K₂PdAs₂ [Cmcm, no. 63], start: r²SCAN by GW (G0W0@r²SCAN) -> calculated band gap 1.30 eV
K₂TeO₃ [P3̄, no. 147] by r²SCANh -> E_form -1.62 eV/atom
K₂Cu₂GeS₄ [C222, no. 21] by HSE06 -> calculated band gap 2.45 eV; vs observed: K2Cu2GeS4 (monoclinic): band gap = 2.3 eV (single crystal)
MoFeP₂ [P6₃/mmc, no. 194], spin-unpolarized by r2SCAN -> E_form -0.48 eV/atom